r2SCAN+U+rVV10 gives LiMnI₃ in C2/m, monoclinic an average Li Bader charge of 0.91 e, an average Mn Bader charge of 1.16 e and an average I Bader charge of -0.69 e.
DFT-HSE06 gives C₁₇H₁₄ClNO in P2₁, monoclinic a calculated bandgap of 4.25 eV.
r2SCAN+rVV10 predicts that KScBr₄ in C2/c, monoclinic has a conduction-band density-of-states effective mass of 6.7 m0, an effective DOS N_c (T = 300 K) of 4.4e+20 cm⁻³, an energy separation between the two lowest conduction bands of 0.00 eV, an effective mass of a hole (m*_h) of 2.7 m0, a m*_DOS,h of 5.4 m0 and a 300 K effective density of valence-band states N_V of 3.2e+20 cm⁻³.
DFT-r2SCAN predicts that Nb₁₀Ga₃Sn₃ in Fmm2, orthorhombic has an average QTAIM atomic volume of Nb of 16.9 Å^3, an average QTAIM atomic volume of Ga of 17.0 Å^3 and an average QTAIM atomic volume of Sn of 22.7 Å^3.
DFT-r2SCAN gives ScCu4Ga in F-43m a bulk modulus of 134 GPa.
DFT-r2SCAN predicts that La₂AgAu₂ in P4/mbm, tetragonal has an atomic volume of 26.1 Å³/atom.
GW (G0W0@r2SCAN) predicts that cubic perovskite potassium manganese trifluoride has a calculated min. direct gap of 6.41 eV, a calculated SOC-corrected band gap of 6.39 eV, a Z_VBM of 0.76 and a Z_CBM of 0.88.
DFT-r2SCAN predicts that Y2CoB10 in Pbam (remark: metallic, and in good metals electrons carry most of the heat) has a ratio of bulk to shear moduli (K/G) of 1.51, a v_l of 8.98 km s⁻¹, a transverse wave speed c_T of 5.33 km s⁻¹, an average speed of sound of 5.90 km s⁻¹, a Debye temperature (Θ_D) of 822 K and a minimum lattice thermal conductivity of 2.4 W/m·K.
DFT-r2SCAN gives ScMg in P4/nmm a magnetization of 0.12 T and a spin polarisation at the Fermi level of -33 %.
DFT-r2SCAN predicts that Mg₃Ag₂Zn₂P₄ in P-3m1, trigonal has an imaginary part of the interband dielectric function at 3 eV of 17 and an imaginary part of the interband dielectric function at 5 eV of 11.
r2SCAN+rVV10 gives C₇H₅Cl₂FN₂O₃ in P-1, triclinic an energy offset between the first and second valence bands of 0.00 eV.
DFT-r2SCAN predicts that Mg₆NiPd₅ in Cmmm, orthorhombic has a single-crystal elastic constant C44 of 68.2 GPa, a single-crystal elastic constant C55 of 68.6 GPa and a single-crystal elastic constant C66 of 32.4 GPa.
DFT-r2SCAN gives Ca2Pt2Au in C2/c an imaginary part of the interband dielectric function at 0.5 eV of 38, an imaginary part of the interband dielectric function at 0.75 eV of 39, an imaginary part of the interband dielectric function at 1 eV of 28, an imaginary part of the interband dielectric function at 1.25 eV of 18, an imaginary part of the interband dielectric function at 1.5 eV of 17 and an imaginary part of the interband dielectric function at 2 eV of 15.
DFT-r2SCAN gives HfNbFeSi₂ in C2/m, monoclinic a calculated SOC-corrected band gap of 0.00 eV.
DFT-r2SCAN predicts that HfTiCAs in P-3m1 has a density of electronic states at ε_F of 0.60 per eV per atom.
r2SCAN+U predicts that Cu₃(CO₃)₂(OH)₂ in P2₁/c, monoclinic has a number of electrons in occupied 2p states per O atom of 4.9 and an oxygen 2p band centre (filled states only, valence band top at zero) of -3.85 eV.
DFT-HSE06 predicts that CsAgSiAs2 in Cmme has a calculated min. direct gap of 1.10 eV and a calculated SOC-corrected band gap of 1.10 eV.
DFT-r2SCAN gives RbTlPtF6 in P312 an atomic volume of 20.8 Å³/atom.
DFT-r2SCAN gives SrAlSi in P-6m2 a shear modulus of 42.4 GPa, a modulus of elasticity of 102 GPa, a Poisson's ratio ν of 0.20, a density of 3.17 g/cm3, a modulus of hydrostatic compression of 52.1 GPa and an A_U of 0.32.
DFT-r2SCAN gives V12GaSi3 in Pmmm a shear modulus of 80.2 GPa, a modulus of elasticity of 212 GPa, a Poisson's ratio ν of 0.32, a density of 6.13 g/cm3, a modulus of hydrostatic compression of 199 GPa and an A_U of 0.15.
r2SCAN+rVV10 predicts that La₄B₂CI₅ in C2/m, monoclinic has a calculated SOC-corrected band gap of 0.00 eV.
DFT-HSE06 gives Ag₂UW₂O₁₀ in Pnma, orthorhombic a calculated min. direct gap of 2.77 eV, a calculated SOC-corrected band gap of 2.63 eV and a calculated min. direct gap (incl. SOC) of 2.67 eV.
DFT-r2SCAN gives Y₃Co₄B₄C₃ in I4/mmm, tetragonal a reflectivity for light of wavelength 450 nm of 51 %, a reflectivity for light of wavelength 550 nm of 51 %, a reflectivity for light of wavelength 633 nm of 53 % and a reflectivity for light of wavelength 650 nm of 52 %.
DFT-r2SCAN predicts that Zr3CoNiRhAl3 in P-6 has an atomic volume of 16.2 Å³/atom.